Computed values

decomposition of chemisorbed or physisorbed SiH<sub>2</sub>CH<sub>3</sub> to surface-bound SiHCH<sub>3</sub> and H on Ni/Si-terminated NiSi(111) by harmonic transition-state theory on RPBE//rev-vdW-DF2 -> log10 k<sub>fwd</sub> (s⁻¹) at 200 °C 8.0, log10 k<sub>fwd</sub> (s⁻¹) at 300 °C 8.8, log10 k<sub>fwd</sub> (s⁻¹) at 400 °C 9.4, common logarithm of the rate constant of the back reaction in s⁻¹ per site, at 300 °C and unit coverages 5.5
layer of (001)-oriented m-HfO<sub>2</sub> with an amorphous SiO<sub>2</sub> underlayer, Si atom (bonded to 4 O at 1.61 to 1.68 Å; 3.3 Å from the defect's centre; 0.6 Å into the amorphous SiO2 from the interface) at an O vacancy with added 2 H (charge +4; 0.9 Å into the amorphous SiO2 from the interface) in a stack by r²SCAN ΔSCF on HSE06 geometries (remark: atoms' shifts narrowly missed their lab check; one small model of the interface; includes a wider rearrangement of the stack; atoms move off their sites; the passivant doesn't stay bonded at the defect; the defect has rebonded away from its first site; the frozen core made Si's shifts 12% too large in test molecules) -> Si 2p binding energy shift with respect to the same atom without the defect 0.49 eV
amorphous InGaZnO4 with 6.9 OH per nm², surface O atom (bonded to H and 2 Zn, and to Ga of the adsorbate; donating an H bond to Cl; 0.8 Å below the adsorbate-free surface's top heavy atom) beside reacted GaCl3 (split into Cl2Ga (on O) and Cl (on Zn)), coverage 0.86 per nm² by r²SCAN on r²SCAN+rVV10 geometries (remark: one small patch, and a learned potential made the glass; the surface is metastable, as it has a lower form; other products may be lower) -> Bader atomic charge q(O) in the electronic ground state -1.32 e, net Bader charge of the core-ionized oxygen atom, core-hole charge included -0.85 e
CH<sub>2</sub>N(ads) → CH<sub>2</sub>(ads) + N(ads) on the Ru(0001) surface by rev-vdW-DF2 (remark: this method missed its lab check) -> E<sub>a</sub> from the adsorbed reactant 1.43 eV